Calculated properties

[r2SCAN] anatase (TiO2), nitrogen-for-oxygen substitution, net spin 1 μB at charge +4 and 2 μB at charge +3, in a metastable form at charge +4 (remark: it has rearranged away from the named sites; one charge is never the lowest (negative U)): configuration coordinate displacement ΔQ for the +4/+3 transition = 5.11 amu^½ Å, largest atomic displacement between the +4 and +3 charge states = 0.88 Å
[HSE06 on r2SCAN geometries] a-In-Zn-O (cation ratio In:Zn = 1:2), O atom (bonded to 1 In and 4 Zn; to 1 In and 3 Zn without the defect; 3.97 Å from the defect) at an O vacancy (charge +2; the missing O was bonded to 2 In and 2 Zn; nearest metals Zn at 2.2 Å, Zn at 2.7 Å, In at 2.8 Å, In at 3.0 Å and Zn at 3.1 Å) (remark: such values missed their lab check; a learned potential made the glass): nuclear quadrupole coupling constant C_Q of ¹⁷O = -1.52 MHz
[LAK on r2SCAN geometries] a-Ga-Zn-O (cation ratio Ga:Zn = 5:1), Ga atom (bonded to 3 O; to 4 O without the defect; 1.77 Å from the defect) at an O vacancy (charge 0; the missing O was bonded to 3 Ga; nearest metals Ga at 1.5 Å, Ga at 1.8 Å, Ga at 2.4 Å, Zn at 3.2 Å and Ga at 3.5 Å) (remark: such values missed their lab check; a learned potential made the glass): ⁷¹Ga quadrupole coupling C_Q (eQV_zz/h) = 16.6 MHz
[HSE06] β-Ga2O3, gallium self-interstitial paired with a carbon-for-oxygen substitution, in its lowest form at each charge (remark: not checked against measurements): relaxation volume for q = +1, E_F at the VBM = 21.4 Å³, relaxation volume ΔV_rel of the +1 charge state, Fermi energy at the conduction band edge = 28.8 Å³, sensitivity of the defect formation energy to biaxial tensile strain in the (001) plane, charge state +1, electron chemical potential at the VBM = -304 meV/%, formation energy change per unit tensile strain under [100] uniaxial stress, q = +1, E_F at the valence band maximum = -140 meV/%
[r2SCAN] a-In-Ga-O (cation ratio In:Ga = 1:5), O atom (bonded to 3 Ga at 1.84 to 1.96 Å), defect-free, quenched sample 8 (remark: such values missed their lab check; a learned potential made the glass): nuclear quadrupole coupling constant C_Q of ¹⁷O = 6.19 MHz, electric field gradient asymmetry parameter = 0.33
[r2SCAN] Sc- and H-doped o-HfO2 (Pca2₁), Sc on 6.25% of cation sites and H on 3.12% of anion sites, stress-free, one quasi-random Hf30Sc2O62H2 cell, uniform polarization reversal through the tetragonal structure (remark: the same calculation in r2SCAN+rVV10 missed its lab check; real films switch at far lower fields): intrinsic coercive field from max. dE/dP along the path, forward switching = 17.9 MV/cm, E_c,int from the path's maximum slope, backward direction = 16.9 MV/cm
[r2SCAN+rVV10] Hf0.5Zr0.5O2 (polar orthorhombic Pca2₁) doped with Ba on 3.12% of the cation sublattice and charge-balanced by vacancies on 1.56% of O sites, clamped to the polar phase's (001) plane at -1% biaxial strain, in its own lowest orientation, one quasi-random Zr16Hf15BaO63 cell: average Bader charge per Ba atom = 1.52 e, average Bader charge per Hf atom = 2.72 e, average Bader charge per Zr atom = 2.68 e, average Bader charge per O atom = -1.35 e
[HSE06 ΔSCF] HfO2/SiO2/Si(110), O atom (bonded to 2 Si at 1.68 to 1.75 Å and 1 Hf at 2.20 Å; 4.4 Å from the defect's centre; 1.9 Å into the amorphous SiO2 from the SiO2/HfO2 interface nearest the channel's upper face) at an O vacancy (charge +2; 0.6 Å into the amorphous SiO2 from the SiO2/HfO2 interface nearest the channel's upper face) in a stack (remark: atoms' shifts narrowly missed their lab check; one small model of the interface; includes a wider rearrangement of the stack): ΔE_B(O 1s) relative to the average inside the defect-free amorphous SiO2 on the upper channel surface = 1.82 eV
[r2SCAN with HSE06 band edges + a hydrogenic model with r2SCAN's band mass] Ga7AlAs8 (#216), magnesium-for-aluminum substitution, an ordered alloy, in the growth that favours it most, with chemical potentials relative to the elements of -1.28 eV for Mg and -1.19 eV for Al (remark: not checked against measurements): E_form at the VBM (q = 0) = 1.12 eV
[r2SCAN+rVV10] (-111)-oriented monoclinic HfO2 after surface hydroxylation (2.3 × 10¹⁴ terminal and 2.3 × 10¹⁴ bridging OH groups/cm²), O atom (bonded to C, and to Hf of the surface) of intact adsorbed HCHO, coverage 0.76 per nm² (remark: a bond of the surface opens): O–C bond length = 1.36 Å, adsorbate–surface O–Hf bond length = 2.03 Å, height above the topmost non-hydrogen atom of the adsorbate-free surface = 0.2 Å
[HSE06] rhombohedral perovskite LaAlO3, silicon at an interstitial site, in the lowest form on its migration path (remark: rough, as the host's stress is far from linear; depends on the cell's size; a rival form or path lies close; not checked against measurements): lowest eigenvalue of the elastic dipole tensor in charge state 0 (positive for lattice expansion) = 22.3 eV, intermediate eigenvalue of the elastic dipole tensor in charge state 0 (positive for lattice expansion) = 28.6 eV, largest principal value of the elastic dipole tensor in charge state 0 (positive for lattice expansion) = 36.7 eV
[HSE06-D3(BJ)//r2SCAN+rVV10] Si0.5Ge0.5(100)-(2×1), with one Cl on each dimer atom, etch step (*Ge)(*Si)SiCl2 + HCl(g) → (*Ge)SiCl3 + *SiH (HCl breaking the Si-Si back bond; once the site has reacted with 1 HCl), 1.22 nm² cell (remark: includes the strain of a crowded layer; its k-points omit Γ, so the gap may be too wide; one random arrangement of the alloy): calculated thin-slab energy gap before the reaction step, taking surface states into account = 1.94 eV, HOMO level of the slab before the etch step (E_vac = 0) = -6.59 eV, position of the slab's lowest empty level prior to reaction, with the vacuum level set to zero = -4.65 eV
[LDA] In-Y co-doped wurtzite AlN with 12.5% In and 12.5% Y on the cation sites, stress-free, one quasi-random Al36In6Y6N48 cell, lowest unconstrained path found for polarization reversal in 48 formula units (remark: not checked against measurements): activation barrier for ferroelectric switching = 81.6 meV per formula unit
[HSE06] Si, nickel at an interstitial site paired with substitutional gallium, charge 0, spin 1/2, about Cs symmetry, nucleus: Si with 1 Ni at 2.31 Å and 4 Si at 2.35 to 2.46 Å, 2.31 Å from the atom with the most spin (remark: the isotropic part lacks core polarization): weakest principal silicon-29 hyperfine coupling = -1.59 MHz, median-magnitude eigenvalue of A(²⁹Si) = -1.90 MHz, ²⁹Si HF tensor principal value A_ii (largest in magnitude) = -33.8 MHz
[r2SCAN] monoclinic ZrO2, nitrogen-for-oxygen substitution paired with a gallium-for-zirconium substitution, charge +3, at a 3-fold site of O, C1 symmetry, atom: the defect's N, with 2 O, 1 Ga and 1 Zr as neighbours: Einstein wavenumber ν̃_E in the stiffest direction with the remaining atoms held fixed = 989 cm⁻¹, Einstein-oscillator wavenumber ν̃_E for one atom vibrating along its second-stiffest axis in an otherwise rigid lattice = 800 cm⁻¹, Einstein-oscillator wavenumber ν̃_E for one atom vibrating along its axis of smallest force constant in an otherwise rigid lattice = 422 cm⁻¹
[RPBE] diffusive transport of phosphorus in the bulk of molybdenum (remark: the same calculation in r2SCAN missed its lab check): energy penalty for substitutional occupancy by P relative to its most stable state there = 0.00 eV, energy of the P_Mo–V_Mo pair relative to the most stable P state there = 2.44 eV, excess energy of interstitial or interstitialcy P over the most favorable P state there = 3.55 eV